formula & symmetry & theory & remark & result \\
\hline
NaBa2SrTi2Ta2O12 & P-4m2 & r2SCAN meta-GGA & - & root-mean-square Fermi speed ⟨v_F²⟩^(1/2) 3.95 10⁵ m/s; ωp,a 2.54 eV; plasma frequency for light polarized along b 2.54 eV; Drude plasma frequency for E ∥ c 2.52 eV \\
V2BS & P63/mmc & DFT (PBEsol) & - & enthalpy of formation -0.83 eV atom⁻¹ \\
tristrontium tellurate & P2₁/c & HSE06 hybrid DFT & - & magnetic moment 0.00 μB per atom \\
Ti₄Be₂MgN₆ & R3m & r2SCAN meta-GGA & - & cell volume per atom 8.8 Å³/atom \\
NbBi₃O₇ & C222₁ & HSE06 hybrid DFT & - & theoretical smallest direct gap 3.19 eV; density ρ 8.48 g/cm3; E_compound − E_competing phases 22 meV/atom \\
Al₂Au₂Nd & P4/nmm & r2SCAN meta-GGA & 4f moments left out & magnetic moment 0.00 μB per atom \\
Ba₂HgB₂O₆ & Pbcn & r2SCAN0 & - & theoretical smallest direct gap 5.14 eV; density ρ 5.10 g/cm3; E_compound − E_competing phases 42 meV/atom \\
MgCa₃B₈O₁₆ & P2₁ & r2SCAN meta-GGA & - & enthalpy of formation -2.85 eV atom⁻¹ \\